- CdI2-type PtSe2, neutral Se_Pt defect, 27-atom simulation cell, -2% equibiaxial strain parallel to (0001): GFN1-xTB (tight binding) DOS near E_F (about ±0.4 eV) 0.294 states/eV per atom
- Cd5S2Se2Te (I-4m2), (100) surface, 4.3 Å film: DFT (r2SCAN) CBM depth below vacuum 3.7 eV
- perovskite GeMgO3 (Pnma, #62): DFT (PBEsol) Voigt–Reuss–Hill shear modulus 114.8 GPa, Hill-averaged Young's modulus 288.1 GPa, Voigt-Reuss-Hill Poisson ratio ν_VRH 0.255, polycrystalline longitudinal sound velocity 8.212 km s⁻¹, aggregate shear-wave velocity V_S 4.712 km s⁻¹; vs expt.: GeMgO3 (ilmenite structure, R-3): longitudinal speed of sound = 7.97 km/s (polycrystal), transverse speed of sound = 4.21 km/s (polycrystal)
- ordered BiBr0.5Cl2.5, two-dimensional (2D) nanosheet: LAK (remark: doubtful) CBM depth below vacuum 4.3 eV
- tetragonal GeO8Zr3 (I-42m, #121), Ta_Zr defect (4-fold site), substituted fraction x = 1/6: DFT (PBEsol) (remark: doubtful: it includes the strain energy of another functional's geometry) substitution energy E_sub 3.3 eV
- hcp La (P63/mmc), (0001) surface, 15.2 Å film: PBE+D3(BJ) (remark: doubtful: it includes the strain energy of another functional's geometry) specific surface energy 1.0 J/m2
- rhombohedral ordered Cd0.5Hg0.5S (R3m, #160): r2SCAN+D4 calculated widest band gap in the vicinity of the Fermi level 0.530 eV, calculated HOMO-LUMO energy gap ΔE_HL 0.530 eV
- monoclinic ordered Si2.5Ge1.5C (Cm, #8), B_Si defect (site 2 of 5), substituted fraction x = 1/15: DFT (PBE) DOS near E_F (about ±0.4 eV) 0.190 states/eV per atom
- hexagonal NW(10-10) surface (P6_3mc, #186), 10.1 Å thick: rSCAN calculated electronic band gap 0.0 eV
- orthorhombic AgLi2Sb (Cmcm, #63), Te_Sb defect, substituted fraction x = 1/8: PET-OMat-S (machine-learned potential) substitution energy E_sub -0.5 eV
- rhombohedral ordered K2Se0.5Te0.5 (R-3m, #166): DFT (PBEsol) lattice parameter a 5.539 Å, unit cell dimension c 27.12 Å
- 3R-MoS2 (R3m, #160), two-dimensional (2D) nanosheet, 1L: DFT-LDA CBM depth below vacuum 4.3 eV; vs expt.: MoS2 (P63/mmc): electron affinity = 4 eV
- cubic AsCuGe (F-43m, #216): DFT (r2SCAN) DOS near E_F (about ±0.4 eV) 0.220 states/eV per atom
- Sr2AlTaO6 (P4/mmm): PBE0@PBE calculated electronic band gap 3.6 eV
- monoclinic ordered Ta0.5Nb0.5Al3 (C2/m, #12), Sn_Al defect (next to 8 Al, 3 Nb and 1 Ta), substituted fraction x = 1/18: DFT (r2SCAN) DOS near E_F (about ±0.4 eV) 0.168 states/eV per atom
- GeSSe, As_Se defect in a sheet, substituted fraction x = 1/12: DFT-LDA (remark: doubtful) electron work function 6.0 eV